Q: What does DFT (r2SCAN) give for orthorhombic Co2Ru2YLaB4 in C222 (+1.5% uniaxial strain along [100])?
A: The lowest zone-centre optic mode frequency (negative when imaginary) is 109.0 cm-1.

Q: What does MS1 give for AgCuHgSiS4 in I-4 (remark: doubtful: it includes the strain energy of another functional's geometry)?
A: The formation energy per atom is -0.33 eV atom⁻¹.

Task: estimate the r2SCAN-L result for rhombohedral barium hexafluorostannate in R-3m.
Answer: volume 15.0 Å3/atom

Q: What does hybrid DFT (HSE06) give for tetragonal Ga2SbSe4 in I4/m?
A: The incompressibility is 17 GPa.

Task: estimate the PET-OMat-S (machine-learned potential) result for hexagonal NbTiSiC in P-6m2.
Answer: VRH shear modulus G 111.1 GPa, Young's modulus E in the Hill approximation 276.8 GPa, elastic constant C11 288.6 GPa, elastic constant C12 104.8 GPa, elastic constant C13 128.1 GPa and elastic constant C33 339.8 GPa

Q: What does DFT (PBEsol) give for orthorhombic GaRe5 in Cmmm?
A: The elastic Debye temperature θ_D is 279.8 K.

Q: What does DFT (PBEsol) give for monoclinic PdMoSe4 in P21/c?
A: The formation energy per atom is -0.32 eV atom⁻¹.

Q: What does DFT (r2SCAN) give for cubic AgMoHf2 in Fm-3m?
A: The D(E) averaged from about 0.2 eV below to about 0.2 eV above E_F is 0.683 states/eV per atom, the mean Fermi velocity ⟨v_F⟩ is 4.596 10⁵ m/s, the VRH shear modulus G is 57.63 GPa, the Young's modulus E in the Hill approximation is 153.8 GPa, the elastic constant C11 is 218.6 GPa and the elastic constant C12 is 123.1 GPa.

Q: What does DFT (r2SCAN) give for monoclinic BiMg4AsN6 in Cm?
A: The volume is 13.2 Å3/atom.

Task: estimate the DFT (PBEsol) result for cubic CoVSi in F-43m (+2.4% biaxial strain in the (001) plane, other dimensions held).
Answer: calculated bandgap 0.46 eV

Task: estimate the r2SCAN+D3(BJ) result for trigonal SeAs2O6F2 in P-3.
Answer: formation energy per atom -1.19 eV atom⁻¹

Task: estimate the PET-OMat-S (machine-learned potential) result for tetragonal AgKC2 in P42/mmc.
Answer: lowest zone-centre optic mode frequency (negative when imaginary) 19.03 cm-1